First-principles data

## Y7TaIr6Au2 (I4/mmm, #139), middle dopant–dopant configuration
r2SCAN+SOC results
N(E) within ~0.4 eV of EF: 0.562 states/eV per atom

## MnHgTe2 (R-3m), In substituting for Hg, 1 in 7
optB86b-vdW results
N(E) within ~0.4 eV of EF: 0.560 states/eV per atom
spin polarization near the Fermi level: -4.06 %
total magnetization of the cell: 23.06 Bohr magnetons
maximum local spin moment: 3.271 Bohr magnetons

## Mg4Au3Cu (R-3m, #166), Ga_Au (14-fold site), 1 of 12 replaced
r²SCAN results
N(E) within ~0.4 eV of EF: 0.285 states/eV per atom

## Co5Pt3Ni6 (P3m1, #156), Zn_Ni (site 1 of 6), 5.56% Zn doping
r²SCAN results
N(E) within ~0.4 eV of EF: 0.975 states/eV per atom
spin polarization near the Fermi level: -68.00 %
total magnetization of the cell: 42.32 Bohr magnetons
maximum local spin moment: 2.028 Bohr magnetons